Calculated properties

We ran DFT-r2SCAN on rubidium gadolinium telluride (RbGdTe₄) (P4/nbm) and found that its E_form is -1.1 eV per atom. When barium yttrium nickel oxide (BaY₂NiO₅) (Immm) is calculated with r2SCAN+U+rVV10, the E_form is -3.1 eV per atom.